First-principles data

Task: estimate the r2SCAN meta-GGA result for Be4FeLu [P-6m2].
Answer: V/N 11.8 Å^3/atom